{"formula": "gallium arsenide (GaAs)", "sg": "F-43m", "case": "substitutional As on the Ga site at a perfect screw dislocation, Burgers vector 1/2⟨110⟩, line along ⟨110⟩, core structure: glide set, reconstructed with a double period, one defect per 16.0 Å of line", "xc": "HSE06 on r2SCAN geometries", "remark": "not checked against measurements", "most stable charge state (at the core, Fermi level at mid-gap) [e]": 0.00, "most stable charge state (in the bulk, Fermi level at mid-gap) [e]": 1, "transition level above the bulk valence band (+2/+1, at the core) [eV]": 0.54, "transition level above the bulk valence band (+1/0, at the core) [eV]": 0.58, "transition level above the bulk valence band (0/-2, at the core) [eV]": 0.91, "transition level above the bulk valence band (+2/+1, in the bulk) [eV]": 0.50}
{"formula": "silicon carbide (SiC)", "sg": "F-43m", "case": "sodium interstitial at the Si-core Lomer edge dislocation, Burgers vector 1/2⟨110⟩, line along ⟨110⟩, glide plane (001), core structure: 5/7 ring, one defect per 12.3 Å of line", "xc": "HSE06 on r2SCAN geometries", "remark": "not checked against measurements; the crystal between the cell's cores is strongly sheared", "most stable charge state (at the core, Fermi level at mid-gap) [e]": 1, "most stable charge state (in the bulk, Fermi level at mid-gap) [e]": 1}
{"formula": "added Sb atom in a-Si:H (H content 10 at.%)", "case": "midgap Fermi level", "xc": "DD-PBE0 on r2SCAN geometries", "remark": "not checked against measurements; a learned potential made the glass; no lower charge was tried; the cell was lower at charge 0, which isn't counted; an electronic state is unsure", "most stable charge state [e]": -1}
{"formula": "gallium phosphide (GaP)", "sg": "F-43m", "case": "Si substituting for Ga at the Ga-core 60° perfect dislocation, Burgers vector 1/2⟨110⟩, line along ⟨110⟩, glide plane (111), core structure: glide set, with a 5/7 ring and a single period, one defect per 15.4 Å of line", "xc": "HSE06 on r2SCAN geometries", "remark": "not checked against measurements", "most stable charge state (at the core, Fermi level at mid-gap) [e]": -1, "most stable charge state (in the bulk, Fermi level at mid-gap) [e]": 1}
{"formula": "interstitial Ir in amorphous InGaZnO4", "case": "midgap Fermi level", "xc": "DD-PBE0 on r2SCAN geometries", "remark": "not checked against measurements; a learned potential made the glass; charge or spin leaves the guest in some cells; an electronic state is unsure", "most stable charge state [e]": 3}
{"formula": "interstitial Tl in p-OSG (SiCOH), CH3/Si = 2/3", "case": "midgap Fermi level", "xc": "r2SCAN+rVV10 on r2SCAN geometries", "remark": "not checked against measurements; the glass is a bond-switching model", "most stable charge state [e]": 1}
{"formula": "germanium (Ge)", "sg": "Fd-3m", "case": "N interstitial at the perfect screw (0°) dislocation, Burgers vector 1/2⟨110⟩, line along ⟨110⟩, core structure: glide set, reconstructed with a double period, one defect per 16.1 Å of line", "xc": "HSE06 on r2SCAN geometries", "remark": "not checked against measurements; an electronic state is unsure", "most stable charge state (at the core, Fermi level 48% of the way up the gap) [e]": -1, "most stable charge state (in the bulk, Fermi level 48% of the way up the gap) [e]": -1, "transition level above the bulk valence band (0/-1, at the core) [eV]": 0.23, "transition level above the bulk valence band (+1/-1, in the bulk) [eV]": 0.34}
{"formula": "interstitial Ni in amorphous GeS2", "case": "midgap Fermi level", "xc": "r2SCAN", "remark": "not checked against measurements; a learned potential made the glass; the guest binds to a flaw of the glass in some cells", "most stable charge state [e]": 0.00}
{"formula": "an extra Sc atom in fluorosilicate glass (SiOF) with 7% F", "case": "Fermi level at mid-gap", "xc": "PBEsol on r2SCAN geometries", "remark": "not checked against measurements; the glass is a bond-switching model", "most stable charge state [e]": 1}
{"formula": "an extra Ag atom in amorphous SiOₓ with x = 1.5", "case": "Fermi level at mid-gap", "xc": "HSE06 on r2SCAN geometries", "remark": "not checked against measurements; the glass is a bond-switching model; charge or spin leaves the guest in some cells", "most stable charge state [e]": 0.00}